First-principles data

r²SCAN gives AgMgBeAlTe4 in I-4, no. 82 (temperature: 300, carriers: holes, doping: 19) a p-type power factor anisotropy at 300 K (AMSET, best-axis peak over worst-axis value at the same doping) of 1.2, a maximum p-type thermoelectric figure of merit at 300 K (assumed κL) of 0.40, a hole deformation potential of 1.1 eV, an AMSET input high-frequency relative permittivity of 6.7, an AMSET input static dielectric constant ε0 of 8.8 and an effective phonon energy for polar optical scattering of 35 meV.

r²SCAN gives AgGaSi2As2P2 in C2, no. 5 (temperature: 300, carriers: holes, doping: 19) a p-type power factor anisotropy at 300 K (AMSET, best-axis peak over worst-axis value at the same doping) of 4.1, a maximum p-type thermoelectric figure of merit at 300 K (assumed κL) of 0.60, a hole deformation potential of 2.0 eV, an AMSET input high-frequency relative permittivity of 12.5, an AMSET input static dielectric constant ε0 of 14.4 and an effective phonon energy for polar optical scattering of 33 meV.